Simulation summary

Task: estimate the EAM (force field) result for iron palladium (R-3m).
Answer: average volume per atom 13.3 A^3/atom